{"formula": "YCu2Zn3", "sg": "P6/mmm", "case": "Au substituting for Cu, 1 in 12", "xc": "PET-OMat-S (machine-learned potential)", "substitution energy [eV]": -0.53}
{"formula": "D88 Si3Zr5", "case": "Zr-site Ca (15-fold site), 1-in-20 replacement", "xc": "PET-MAD-S 1.6 (machine-learned potential)", "substitution energy [eV]": 1.50}
{"formula": "WMoSi2", "sg": "P4mm", "case": "Hf substituting for Mo, 1 in 8", "xc": "HSE06", "remark": "doubtful: it includes the strain energy of another functional's geometry", "substitution energy [eV]": 0.79}
{"formula": "tetragonal AuCu2Pd5", "sg": "#139", "case": "Cu-site Pt, 1-in-8 replacement", "xc": "r2SCAN+rVV10", "substitution energy [eV]": 0.14}
{"formula": "hexagonal AlCu2Hf", "sg": "#194", "case": "Al-site Sn, 1-in-8 replacement", "xc": "LDA", "remark": "doubtful: it includes the strain energy of another functional's geometry", "substitution energy [eV]": 0.35}
{"formula": "monoclinic Cd6S5Se", "sg": "#10", "case": "S-site P (site 3 of 3), 1-in-10 replacement", "xc": "r2SCAN+D3(BJ)", "substitution energy [eV]": 2.46}
{"formula": "orthorhombic CdMgO4Zn2", "sg": "#25", "case": "Zn-site Hg, 1-in-8 replacement", "xc": "PBEsol", "substitution energy [eV]": 2.51}
{"formula": "tetragonal As2Cd", "sg": "#98", "case": "As-site Cl, 1-in-16 replacement", "xc": "r2SCAN+D4", "remark": "doubtful: it includes the strain energy of another functional's geometry", "substitution energy [eV]": 0.45}
{"formula": "orthorhombic HfO8Ti3", "sg": "#71", "case": "O-site S (site 2 of 3), 1-in-32 replacement", "xc": "SevenNet-0 (machine-learned potential)", "substitution energy [eV]": 4.16}
{"formula": "α-Li2O", "case": "Li-site Sn, 1-in-16 replacement", "xc": "r2SCAN+rVV10", "substitution energy [eV]": 6.23}
{"formula": "tetragonal LaVO4", "sg": "I41/amd", "case": "Na substituting for La, 1 in 6", "xc": "r2SCAN", "substitution energy [eV]": 10.87}
{"formula": "rhombohedral Ni3O6Pt", "sg": "#146", "case": "Ni-site Pd (site 3 of 3), 1-in-12 replacement", "xc": "r2SCAN", "remark": "doubtful", "substitution energy [eV]": 1.85}